We ran ωB97X-D3(BJ) on gaseous Hf(SiCl3)Cl3 (name: trichloro(trichlorosilyl)hafnium) and found that its Hf–Si interatomic distance is 2.679 Å, its r(Hf-Cl) (center to ligand) is 2.309 Å, its Cl–Hf–Cl angle is 115 degrees and its ∠Cl–Hf–Si is 103 degrees. We ran ωB97X-D3(BJ) on gaseous Hf(SiH3)4⁻ (doublet, anion of: tetrakis(silyl)hafnium) and found that its r(Hf-Si) (center to ligand) is 2.730 Å, its smallest Si–Hf–Si bond angle is 106 degrees and its maximum Si–Hf–Si valence angle is 115 degrees. We ran ωB97X-D3(BJ) on gaseous Hf(SiMe3)(OMe)3⁻ (doublet, anion of: trimethoxo(trimethylsilyl)hafnium) (remark: the ion is at best metastable) and found that its Hf–Si interatomic distance is 2.768 Å, its shortest center-to-ligand Hf-O distance is 1.985 Å, its longest center-to-ligand Hf–O distance is 1.990 Å, its smallest O–Hf–O bond angle is 104 degrees, its maximum O–Hf–O valence angle is 126 degrees and its narrowest O–Hf–Si angle is 90 degrees. We ran ωB97X-D3(BJ) on the gas-phase reaction Hf(CH3O)3Cp + SiH(OSiH3)3 → Hf(Si(OSiH3)3)(CH3O)2Cp + CH3OH (second reactant: a molecular model of a hydride; surface modeled: silica) and found that its new Hf–Si bond length in the first product is 2.69 Å, its Mayer bond index for the Hf-Si bond formed in the first product is 0.89, its Hirshfeld partial charge on the Hf atom of the first product is 0.59 e, its distance between the newly bonded H and O atoms in the second product is 0.96 Å and its H–O Mayer bond order in the second product (new bond) is 0.98.